formula  space group  system  method  remark  result
CoFCl  -  nanosheet  r2SCAN  doubtful: it relaxed to a cell whose proportions differ from the given one's by over 8%  maximum atom-resolved spin moment 2.636 μ_B
orthorhombic Zr₄Pt₂Pd₂AlGa₃  Imm2, orthorhombic  -  r2SCAN  -  enthalpy of formation -0.9 eV per atom